Si(100)-(2×1), with one H on each dimer atom, etch step (*Si)2(*SiH)SiH + NH3(g) → (*Si)(*SiH)SiH(NH2) + *SiH (NH3 breaking the Si-Si back bond), 1.18 nm² cell by r²SCAN+rVV10 (remark: not checked against measurements) -> adsorption energy of the unreacted molecule (negative = exothermic) -0.25 eV, product energy with respect to the separated reactants 0.29 eV
a-SiO2 with 4.1 OH/nm², reaction O-H* + Si2Cl6 → O-Si(SiCl3)Cl2* + HCl (first ligand exchange; SiCl3 = trichlorosilyl), lateral cell area of 1.45 nm² by r²SCAN+rVV10 (remark: not checked against measurements; one patch of a glass that a learned potential made) -> precursor-state adsorption energy before reaction (negative = bound) -0.77 eV, reaction energy from separated reactants to separated products -0.55 eV, energy change from the separated reactants to the separated products, at the energetically preferred site found -0.67 eV, product-complex energy relative to the separated reactants (products adsorbed, not yet desorbed) -0.94 eV, energy required to desorb the gaseous product 0.39 eV
Si0.5Ge0.5(100)-(2×1) with one H per dimer atom, etch step (*Ge)SiF3 + HF(g) → *GeH + SiF4(g) (HF breaking the last Si-Ge back bond; once the site has reacted with 2 HF), initial Si site coordination: 3 F at 1.58/1.59/1.59 Å + 1 Ge at 2.37 Å, A_cell = 1.22 nm² by HSE06-D3(BJ)//r²SCAN+rVV10 (remark: not checked against measurements; one random arrangement of the alloy) -> adsorption energy of the unreacted molecule (negative = exothermic) -0.23 eV, reaction energy from the separated reactants to the separated products -1.13 eV, final-state energy before desorption, relative to the separated reactants -1.44 eV, E_des(product) 0.31 eV